| Compound | Symmetry | Case | Method | Remark | Result |
|---|---|---|---|---|---|
| calcium gallium germanide (Ca5GaGe2) | I4/mcm | In dopant on a Ga site, 1/4 substitution | DFT (r2SCAN) | - | ΔE_sub -0.3 eV |
| calcium lead bromide (Ca2PbBr6) | P-31m | (10-11) surface, 9.0 Å slab | MVS | - | ionization energy 7.3 eV |
| intermetallic TaWMo2 | - | slab model of the (010) surface, approximately 9 Å thick, indexed in the ordered unit cell, with Ru on the outermost Mo sites | HISS+SOC | - | average DOS within approximately ±0.2 eV of the Fermi level 0.577 states/eV per atom |
| intermetallic BaAu3TlIn2 | Pm | - | DFT (r2SCAN) | - | cell volume per atom 25 A^3/atom |
| CaS2C2O6F6 | R-3 | - | mBEEF | doubtful: it includes the strain energy of another functional's geometry | formation energy -1.9 eV/atom |
| CdCa2SbBr3 | P4/mmm | - | DFT (r2SCAN) | - | formation energy -1.6 eV/atom |
| zirconium titanium nitride (ZrTi6N7) | I4/mmm | C dopant on a N site (site 1 of 4), doped with 7.14% carbon | DFT (r2SCAN) | - | average DOS within approximately ±0.4 eV of the Fermi level 0.401 states/eV per atom |
| intermetallic Ta16AgAu | C2/m | - | PET-OMat-S (machine-learned potential) | - | cell volume per atom 18 A^3/atom |
| NbRh | P4/mmm | Hf substituting for Nb, 1 in 16 | DFT (PBEsol) | doubtful | ΔE_sub -0.6 eV |
| intermetallic NiCuAl3 | R3m | - | hybrid DFT (HSE06) | - | average DOS within approximately ±0.2 eV of the Fermi level 0.292 states/eV per atom |
| hafnium nickel silicide (HfNiSi2) | P4/nmm | (1 0 0) surface, 7.3 Å slab | DFT (r2SCAN) | - | nearest-neighbor distance averaged over all atoms 2.407 Å; film thickness t from the outermost nuclear positions 5.799 Å; separation of the closest pair of atoms 2.189 Å |
| thallium palladium fluoride (TlPdF3) | Pm-3m | - | HSEsol | - | average DOS within approximately ±0.4 eV of the Fermi level 0.224 states/eV per atom |
| intermetallic NbRh2Al | P4/mmm | - | PET-OMat-S (machine-learned potential) | - | shear modulus (VRH average) 99.36 GPa; VRH Young's modulus 256.6 GPa; elastic stiffness constant C11 351.0 GPa; elastic stiffness constant C12 110.9 GPa; elastic stiffness constant C13 150.7 GPa; elastic stiffness constant C33 317.7 GPa |
| CdSe | R3m | neutral Se vacancy (site 3 of 3), 42-atom cell | DFT (r2SCAN) | - | average displacement of first-nearest-neighbor atoms away from the defect site -0.438 Å; largest displacement magnitude among host-lattice atoms 0.740 Å |
| intermetallic Au5Cu (10-10) surface | P-62m | 12.7 Å slab | DFT (PBEsol) | - | average DOS within approximately ±0.2 eV of the Fermi level 0.274 states/eV per atom |
| intermetallic MgYAl | - | slab model of the (10-10) surface, approximately 9 Å thick | DFT (PBEsol) | - | average DOS within approximately ±0.2 eV of the Fermi level 1.019 states/eV per atom |
| tau-AlMn | - | Sb dopant on a Mn site, 1/16 substitution | TM | - | average DOS within approximately ±0.4 eV of the Fermi level 0.543 states/eV per atom; spin polarization near E_F -31.63 %; net μ_spin per cell 36.89 μ_B; largest on-site spin moment 2.751 μ_B |
| intermetallic Ti2Ir3Sn2 | R3m | - | PET-OMat-S (machine-learned potential) | - | formation energy -0.6 eV/atom |
| Mn4Al3 | I4/mmm | - | DFT (PBEsol) | - | lowest optical phonon frequency at Γ (imaginary shown as negative) 143.9 cm-1 |
| HfS2 | Fd-3m | (001) surface, 10.2 Å film | hybrid DFT (HSE06) | - | calculated minimum direct band gap 1.695 eV |
| Ca3ScCu4 | P4/mmm | - | DFT (r2SCAN) | - | average DOS within approximately ±0.4 eV of the Fermi level 0.689 states/eV per atom |
| ordered In0.25Al0.75P0.25As0.75 (11-20) surface | R3m | 8.1 Å slab | PET-OMAD-S (machine-learned potential) | - | surface energy per unit area 0.7 J/m² |
| intermetallic Hf2TaMoNb2 | Imma | - | DFT (r2SCAN) | - | average distance from Mo to its 13 nearest neighbors 3.026 Å |
| Ga2Al2N3P | R3m | (11-20) surface, 8.2 Å film | HISS | doubtful: it includes the strain energy of another functional's geometry | surface energy per unit area 1.0 J/m² |